Calculated properties

Mo self-diffusion along the Σ7 (321)[-111] symmetric tilt grain boundary in bcc Mo
functional: r²SCAN
remark: this method missed its lab check
migration barrier of the Mo vacancy (along [-111]): 1.20 eV
migration barrier of the Mo vacancy (along [1-45]): 1.63 eV
migration barrier of the Mo self-interstitial (along [-111]): 0.54 eV
migration barrier of the Mo self-interstitial (along [1-45]): 2.01 eV